Task: estimate the r2SCAN+rVV10 result for Sc3TiO6 (R-3).
Answer: density 4.00 g/cm3, energy above the convex hull of competing phases 31 meV atom⁻¹ and atomization energy per atom 7.18 eV/atom

Q: What does r2SCAN+D4 give for HgAgBr3 (P21/m, monoclinic)?
A: The density is 6.19 g/cm3 and the energy above the convex hull of competing phases is 44 meV atom⁻¹.

Task: estimate the r2SCAN result for Zn3PtCa4 (Pmm2, orthorhombic).
Answer: density 4.54 g/cm3, energy above the convex hull of competing phases 25 meV atom⁻¹, atomization energy per atom 2.78 eV/atom and DOS(EF) 0.66 per eV per atom

Q: What does r2SCAN give for Al2Mo (Fddd, orthorhombic)?
A: The density is 5.47 g/cm3, the energy above the convex hull of competing phases is 147 meV atom⁻¹, the atomization energy per atom is 4.48 eV/atom and the DOS(EF) is 0.44 per eV per atom.

Q: What does r2SCAN give for BaAsF10B (Pnma, orthorhombic)?
A: The density is 3.44 g/cm3, the energy above the convex hull of competing phases is -18 meV atom⁻¹ and the atomization energy per atom is 4.61 eV/atom.

Q: What does r2SCAN give for Ti2YN2 (Immm, orthorhombic)?
A: The density is 5.13 g/cm3, the energy above the convex hull of competing phases is 38 meV atom⁻¹, the atomization energy per atom is 6.23 eV/atom and the DOS(EF) is 0.54 per eV per atom.

Task: estimate the r2SCAN result for Ba4ZnSi3 (Pmm2).
Answer: density 4.40 g/cm3, energy above the convex hull of competing phases 50 meV atom⁻¹, atomization energy per atom 3.38 eV/atom and DOS(EF) 0.28 per eV per atom

Q: What does r2SCAN+rVV10 give for D019 trititanium aluminide?
A: The density is 4.31 g/cm3, the energy above the convex hull of competing phases is -41 meV atom⁻¹, the atomization energy per atom is 4.92 eV/atom and the DOS(EF) is 0.52 per eV per atom.
As measured, it has a density of 4.2 g/cm³.

Q: What does r2SCAN give for Nb3K2Se6 (R32, rhombohedral)?
A: The density is 5.09 g/cm3, the atomization energy per atom is 4.50 eV/atom and the DOS(EF) is 0.424 per eV per atom.

Task: estimate the r2SCAN+rVV10 result for N6SO2 (C2/c).
Answer: density 1.94 g/cm3, energy above the convex hull of competing phases 554 meV atom⁻¹ and atomization energy per atom 4.00 eV/atom

Q: What does r2SCAN+U give for MgCu16Sr7O24 (Cm, monoclinic)?
A: The density is 5.45 g/cm3.

Q: What does r2SCAN give for Pd40NbMg8Sb7 (I4/mmm, tetragonal)?
A: The density is 9.51 g/cm3, the energy above the convex hull of competing phases is 37 meV atom⁻¹, the atomization energy per atom is 4.09 eV/atom and the DOS(EF) is 0.25 per eV per atom.

Task: estimate the r2SCAN+rVV10 result for NbTeS (R3m).
Answer: density 6.00 g/cm3, energy above the convex hull of competing phases 79 meV atom⁻¹, atomization energy per atom 4.99 eV/atom and DOS(EF) 0.50 per eV per atom

Q: What does r2SCAN+rVV10 give for NiSn3 (P63/m)?
A: The density is 8.04 g/cm3, the energy above the convex hull of competing phases is 143 meV atom⁻¹, the atomization energy per atom is 3.81 eV/atom and the DOS(EF) is 0.34 per eV per atom.

Task: estimate the r2SCAN+rVV10 result for MoCd7Hg8Te8Se8 (P1, triclinic).
Answer: density 6.85 g/cm3, energy above the convex hull of competing phases 134 meV atom⁻¹, atomization energy per atom 2.28 eV/atom and DOS(EF) 0.03 per eV per atom

Task: estimate the r2SCANh result for Ca32MnTi7N32 (P1).
Answer: density 3.15 g/cm3 and energy above the convex hull of competing phases 9 meV atom⁻¹

Q: What does r2SCAN give for CdAsP (I212121, orthorhombic)?
A: The density is 5.06 g/cm3, the energy above the convex hull of competing phases is 30 meV atom⁻¹ and the atomization energy per atom is 2.59 eV/atom.

Q: What does r2SCAN give for Pd5Si2 (C2/c, monoclinic)?
A: The density is 9.49 g/cm3, the energy above the convex hull of competing phases is 40 meV atom⁻¹, the atomization energy per atom is 4.86 eV/atom and the DOS(EF) is 0.31 per eV per atom.

Task: estimate the r2SCAN+rVV10 result for Pd5Se4 (P21/c, monoclinic).
Answer: density 8.44 g/cm3, energy above the convex hull of competing phases 30 meV atom⁻¹, atomization energy per atom 4.00 eV/atom and DOS(EF) 0.38 per eV per atom

Q: What does PBEsol give for PdPrSb (P63/mmc, hexagonal)?
A: The density is 8.53 g/cm3, the energy above the convex hull of competing phases is 14 meV atom⁻¹ and the DOS(EF) is 0.41 per eV per atom.

Task: estimate the r2SCAN result for Ag3SrAs2 (R-3m, rhombohedral).
Answer: density 6.31 g/cm3, energy above the convex hull of competing phases 107 meV atom⁻¹, atomization energy per atom 3.06 eV/atom and DOS(EF) 0.32 per eV per atom

Q: What does r2SCAN give for SnZr3N2 (P63/mmc, hexagonal)?
A: The density is 7.54 g/cm3, the atomization energy per atom is 6.44 eV/atom and the DOS(EF) is 0.287 per eV per atom.

Q: What does r2SCAN give for PdAg3F6 (P21/c, monoclinic)?
A: The density is 6.26 g/cm3, the energy above the convex hull of competing phases is 8 meV atom⁻¹ and the atomization energy per atom is 3.12 eV/atom.

Q: What does r2SCAN+rVV10 give for InHgCuTe3 (C2221, orthorhombic)?
A: The density is 6.72 g/cm3, the energy above the convex hull of competing phases is 1 meV atom⁻¹ and the atomization energy per atom is 2.78 eV/atom.